{"formula": "BiSbSe2S", "sg": "R3m", "xc": "PBE+D3(BJ)", "elastic stiffness c33 [GPa]": 43.40, "elastic stiffness c44 [GPa]": 27.62, "maximum zone-centre phonon frequency ω_max of the modelled cell [1/cm]": 240.2, "alloy formation enthalpy from the R3m parent compounds BiSbS3 and BiSbSe3 [meV per atom]": 15.09}
{"formula": "Hf2TiS3Se3", "sg": "P3m1", "xc": "PBE+D3(BJ)", "elastic stiffness c33 [GPa]": 47.19, "elastic stiffness c44 [GPa]": 14.71, "isotropic Poisson ratio (VRH)": 0.208}
{"formula": "TiMo3N4", "sg": "P-6m2", "xc": "PBE", "elastic stiffness c33 [GPa]": 688.3, "elastic stiffness c44 [GPa]": 215.3, "isotropic Poisson ratio (VRH)": 0.232}
{"formula": "SnBiSbTe4", "sg": "R3m", "xc": "rev-vdW-DF2", "elastic stiffness c33 [GPa]": 41.05, "elastic stiffness c44 [GPa]": 29.36, "isotropic Poisson ratio (VRH)": 0.237}
{"formula": "YTi2S4I", "sg": "P4/mmm", "xc": "PBEsol", "elastic stiffness c33 [GPa]": 85.69, "elastic stiffness c44 [GPa]": 14.91}
{"formula": "TiRuIrAl", "sg": "P4mm", "xc": "r²SCAN", "elastic stiffness c33 [GPa]": 446.7, "elastic stiffness c44 [GPa]": 124.3, "isotropic Poisson ratio (VRH)": 0.287, "aggregate compressional wave velocity V_P [km/s]": 6.032, "transverse sound velocity v_t of the polycrystalline aggregate [km/s]": 3.299, "Debye temperature from elastic constants [K]": 454.7}
{"formula": "NiCuAl2", "sg": "P4/mmm", "xc": "PBE", "elastic stiffness c33 [GPa]": 170.4, "elastic stiffness c44 [GPa]": 106.5}
{"formula": "ordered Hf0.6Zr0.4C", "sg": "R-3m", "xc": "PBE", "elastic stiffness c33 [GPa]": 450.3, "elastic stiffness c44 [GPa]": 184.2}
{"formula": "ReSTe", "sg": "P63mc", "xc": "PBE+D3(BJ)", "elastic stiffness c33 [GPa]": 69.42, "elastic stiffness c44 [GPa]": 21.57, "isotropic Poisson ratio (VRH)": 0.257}
{"formula": "Hf2ZrTa3N6", "sg": "P3m1", "xc": "PBEsol", "elastic stiffness c33 [GPa]": 584.6, "elastic stiffness c44 [GPa]": 145.3, "isotropic Poisson ratio (VRH)": 0.264}
{"formula": "Cs2CdCl2F2", "sg": "I4/mmm", "xc": "PBE+D3(BJ)", "elastic stiffness c33 [GPa]": 69.73, "elastic stiffness c44 [GPa]": 5.41, "maximum zone-centre phonon frequency ω_max of the modelled cell [1/cm]": 364.1, "isotropic Poisson ratio (VRH)": 0.349, "aggregate compressional wave velocity V_P [km/s]": 3.154, "transverse sound velocity v_t of the polycrystalline aggregate [km/s]": 1.520}
{"formula": "Ca2Y2CAs2", "sg": "P-6m2", "xc": "PBE", "elastic stiffness c33 [GPa]": 112.8, "elastic stiffness c44 [GPa]": 25.56, "isotropic Poisson ratio (VRH)": 0.322}
{"formula": "CaMgTe2", "sg": "P3m1", "xc": "PBEsol", "elastic stiffness c33 [GPa]": 43.64, "elastic stiffness c44 [GPa]": 2.86, "isotropic Poisson ratio (VRH)": 0.426, "aggregate compressional wave velocity V_P [km/s]": 3.227, "transverse sound velocity v_t of the polycrystalline aggregate [km/s]": 1.155, "Debye temperature from elastic constants [K]": 116.1}
{"formula": "AlInGa2O6", "sg": "R3", "xc": "PBE", "elastic stiffness c33 [GPa]": 291.0, "elastic stiffness c44 [GPa]": 72.00, "maximum zone-centre phonon frequency ω_max of the modelled cell [1/cm]": 648.2, "alloy formation enthalpy from the R3 parent compounds AlGa3O6 and AlIn3O6 [meV per atom]": 12.79, "isotropic Poisson ratio (VRH)": 0.298, "aggregate compressional wave velocity V_P [km/s]": 7.054}
{"formula": "ZnInGaTe4", "sg": "I-4", "xc": "PBE", "elastic stiffness c33 [GPa]": 39.94, "elastic stiffness c44 [GPa]": 19.05, "maximum zone-centre phonon frequency ω_max of the modelled cell [1/cm]": 199.0, "alloy formation enthalpy from the I-4 parent compounds ZnIn2Te4 and ZnGa2Te4 [meV per atom]": 2.106, "isotropic Poisson ratio (VRH)": 0.248, "aggregate compressional wave velocity V_P [km/s]": 2.978}
{"formula": "CdHg5S5Se", "sg": "P3m1", "xc": "PBEsol", "elastic stiffness c33 [GPa]": 91.22, "elastic stiffness c44 [GPa]": 13.07, "isotropic Poisson ratio (VRH)": 0.378}
{"formula": "InAlBAs3", "sg": "P3m1", "xc": "PBE", "elastic stiffness c33 [GPa]": 167.6, "elastic stiffness c44 [GPa]": 33.44}
{"formula": "Ti2CuAl", "sg": "P4/mmm", "xc": "PBEsol", "elastic stiffness c33 [GPa]": 173.1, "elastic stiffness c44 [GPa]": 101.5, "isotropic Poisson ratio (VRH)": 0.308}
{"formula": "Si3Ge2Sn", "sg": "P3m1", "xc": "PBEsol", "elastic stiffness c33 [GPa]": 149.7, "elastic stiffness c44 [GPa]": 39.75, "isotropic Poisson ratio (VRH)": 0.256, "Vickers hardness H_V from an empirical formula [GPa]": 6.318, "aggregate compressional wave velocity V_P [km/s]": 5.537, "transverse sound velocity v_t of the polycrystalline aggregate [km/s]": 3.169}
{"formula": "Li4Ag2InBi", "sg": "R3m", "xc": "PBEsol", "elastic stiffness c33 [GPa]": 101.3, "elastic stiffness c44 [GPa]": 19.08}